First-principles data

[r2SCAN] monoclinic PtAgAu₂ (space group #8): Pt-site V_zz = -5.09 ×10²¹ V/m², quadrupole asymmetry parameter for platinum = 0.32
[r2SCAN] monoclinic NiAuGa (space group #12): Au-site V_zz = -18.1 ×10²¹ V/m², quadrupole asymmetry parameter for gold = 0.35
[r²SCAN+rVV10] monoclinic Cs₂HgZn₂Se₄ (space group #12): Hg-site V_zz = 45.9 ×10²¹ V/m², quadrupole asymmetry parameter for mercury = 0.07
[r²SCAN+rVV10] rhombohedral BaSr₂Zn₂Ge₂ (space group #166): Ge-site V_zz = -2.01 ×10²¹ V/m², quadrupole asymmetry parameter for germanium = 0.00, magnitude of C_Q(Ge) = 9.54 MHz, highest ν_NQR(Ge) = 1.59 MHz
[r2SCAN] orthorhombic Ba₂PtZn₃ (space group #69): Pt-site V_zz = 21.6 ×10²¹ V/m², quadrupole asymmetry parameter for platinum = 0.34
[r²SCAN+rVV10] triclinic C₁₁H₅AuCl₂F₅N (space group #2): Au-site V_zz = -18.1 ×10²¹ V/m², quadrupole asymmetry parameter for gold = 0.88
[r2SCAN] monoclinic La₈FeCo₂ (space group #12): Fe-site V_zz = -3.37 ×10²¹ V/m², quadrupole asymmetry parameter for iron = 0.38, Co-site V_zz = -8.45 ×10²¹ V/m², quadrupole asymmetry parameter for cobalt = 0.61, magnitude of C_Q(Co) = 85.8 MHz, highest ν_NQR(Co) = 17.7 MHz
[r2SCAN] Sc3AuC (space group I4/mcm): Au-site V_zz = -5.37 ×10²¹ V/m², quadrupole asymmetry parameter for gold = 0.00, magnitude of C_Q(Au) = 71.0 MHz, highest ν_NQR(Au) = 35.5 MHz
[r2SCAN] PtAu3In2 (space group C2/m): Pt-site V_zz = -21.6 ×10²¹ V/m², quadrupole asymmetry parameter for platinum = 0.08
[r2SCAN] orthorhombic W₂Ir₂PtB₅ (space group #44): Ir-site V_zz = 13.6 ×10²¹ V/m², quadrupole asymmetry parameter for iridium = 0.63, magnitude of C_Q(Ir) = 268 MHz, highest ν_NQR(Ir) = 143 MHz
[r²SCAN+rVV10] orthorhombic Rb₂NaHgCl₅ (space group #36): Hg-site V_zz = -19.6 ×10²¹ V/m², quadrupole asymmetry parameter for mercury = 0.63
[r2SCAN] orthorhombic PuPt (space group #63): Pt-site V_zz = 13.5 ×10²¹ V/m², quadrupole asymmetry parameter for platinum = 0.46
[r2SCAN] tetragonal AgAuZn₂ (space group #123): Au-site V_zz = 7.10 ×10²¹ V/m², quadrupole asymmetry parameter for gold = 0.00, magnitude of C_Q(Au) = 93.9 MHz, highest ν_NQR(Au) = 46.9 MHz
[r2SCAN] hexagonal LaIrSi (space group #194): Ir-site V_zz = 21.9 ×10²¹ V/m², quadrupole asymmetry parameter for iridium = 0.00
[r²SCAN+rVV10] tetragonal Hg₂NbCl₅ (space group #107): Hg-site V_zz = -31.5 ×10²¹ V/m², quadrupole asymmetry parameter for mercury = 0.31, magnitude of C_Q(Hg) = 295 MHz, highest ν_NQR(Hg) = 150 MHz
[r²SCAN+rVV10] Sr2Rh3PtBi4 (space group P-4m2): Pt-site V_zz = 7.13 ×10²¹ V/m², quadrupole asymmetry parameter for platinum = 0.00
[r2SCAN] tetragonal SrCaLa₂Ir (space group #123): Ir-site V_zz = -37.2 ×10²¹ V/m², quadrupole asymmetry parameter for iridium = 0.00, magnitude of C_Q(Ir) = 733 MHz, highest ν_NQR(Ir) = 367 MHz
[r2SCAN] Sr6PdAu2N (space group P21/c): Au-site V_zz = 8.11 ×10²¹ V/m², quadrupole asymmetry parameter for gold = 0.55, magnitude of C_Q(Au) = 107 MHz, highest ν_NQR(Au) = 56.3 MHz
[r2SCAN] orthorhombic Ru₂Rh₃Pt (space group #63): Pt-site V_zz = 2.63 ×10²¹ V/m², quadrupole asymmetry parameter for platinum = 0.05
[r2SCAN] CoRh2Ir2 (space group Immm): Ir-site V_zz = -6.17 ×10²¹ V/m², quadrupole asymmetry parameter for iridium = 0.48, magnitude of C_Q(Ir) = 122 MHz, highest ν_NQR(Ir) = 63.1 MHz
[r2SCAN] Pd8Pt2Te (space group C2/m): Pt-site V_zz = -6.33 ×10²¹ V/m², quadrupole asymmetry parameter for platinum = 0.10
[r2SCAN] tetragonal IrIn₃ (space group #136): Ir-site V_zz = -2.62 ×10²¹ V/m², quadrupole asymmetry parameter for iridium = 0.25, magnitude of C_Q(Ir) = 51.7 MHz, highest ν_NQR(Ir) = 26.1 MHz
[r2SCAN] hexagonal Sc₆PtSn₂ (space group #189): Pt-site V_zz = 35.5 ×10²¹ V/m², quadrupole asymmetry parameter for platinum = 0.00
[r2SCAN] NiIrSe6 (space group P-1): Ir-site V_zz = 6.14 ×10²¹ V/m², quadrupole asymmetry parameter for iridium = 0.82